DFT results

Task: estimate the rev-vdW-DF2 result for Zn(iPr-amd)(C2H5) adsorbed on Cu(111) (iPr-amd: N,N'-diisopropylacetamidinate) (remark: some starts fell apart, so it may be short-lived).
Answer: shortest Zn–Cu bond length between adsorbate and surface 2.56 Å, shortest N–Cu bond length between adsorbate and surface 2.10 Å, r(Zn–C) within the adsorbate 2.01 Å, maximum C-C bond length within the adsorbate 1.53 Å, r(Zn–N) within the adsorbate 2.10 Å and d_max(C-N) within the adsorbate 1.50 Å